Computed values

| compound | system | functional | remark | E(TS) − E(adsorbed state) [eV] | transition-state energy relative to the separated reactants [eV] | ETS − E_products(ads) [eV] | overall barrier including desorption (largest rise from any state to a later one) [eV] |
|---|---|---|---|---|---|---|---|
| F-terminated Si(111) with one F per top-layer Si atom | etch step (*Si)SiF3 + HF(g) → *SiH + SiF4(g) (HF breaking the last Si-Si back bond; once the site has reacted with 2 F2), cell area 1.15 nm² | RPBE//r²SCAN+rVV10 | r2SCAN+rVV10 missed its lab check on barriers; a lower path may exist; an adsorbed atom starts beneath the surface | 1.46 | 1.72 | 3.88 | 1.72 |